Calculated properties

We ran B3LYP-D4/C-PCM on the intermediate in the aqueous cleavage of the Si-F bond of Si(OH)3-F by OH⁻ (4 further explicit waters, etchant at 1 mol/L, associative path; at this point: adduct) and found that its r(Si–F_leaving) is 1.767 angstrom.

When the transition state (TS) of MoF₅ + SiH₃N(CH₃)₂ → Mo(N(CH₃)₂)F₄ + SiH₃F, a gas-phase ligand exchange (on the doublet surface) is calculated with ωB97X-V, the r_Si–F (forming bond) is 1.78 angstrom and the Mayer bond order of the incipient Si···F bond is 0.62.

When the gas-phase ligand-exchange reaction PtF₆ + SiH₂Cl₂ → PtHF₅ + SiHCl₂F is calculated with ωB97X-D3(BJ), the r_Si–F (new bond in product 2) is 1.59 angstrom, the Mayer bond order of the new Si-F bond in the second product is 1.15 and the Hirshfeld (stockholder) charge on the second product's Si atom is 0.43 e.

We ran ωB97X-D3(BJ) on the reactant complex of the gas-phase ligand exchange GaF3 + SiH2I2 → GaF2I + SiH2FI (singlet) and found that its r_Si–F (bond formed during the reaction) is 2.75 angstrom and its bond order (Mayer) of the Si–F bond formed on going from reactants to products is 0.08.

We ran ωB97X-D3(BJ) on the gas-phase ligand-exchange reaction RhF₆ + SiH(CH₃)₃ → RhHF₅ + SiF(CH₃)₃ and found that its r_Si–F (new bond in product 2) is 1.62 angstrom, its Mayer bond order of the new Si-F bond in the second product is 1.07 and its Hirshfeld (stockholder) charge on the second product's Si atom is 0.45 e.